First-principles data

Q: What does r²SCAN+D3(BJ) give for C6H6N2O4S in Cc?
A: The enthalpy of formation is -0.28 eV/atom.

Q: What does GGA-PBEsol give for La3Pt2AuIn3 in P-62m?
A: The enthalpy of formation is -0.91 eV/atom.

Task: estimate the HSE result for AgCuCoSn in Pmmm (remark: doubtful: it includes the strain energy of another functional's geometry).
Answer: enthalpy of formation 0.33 eV/atom

Task: estimate the r²SCAN result for SiSn in P4122.
Answer: enthalpy of formation 0.17 eV/atom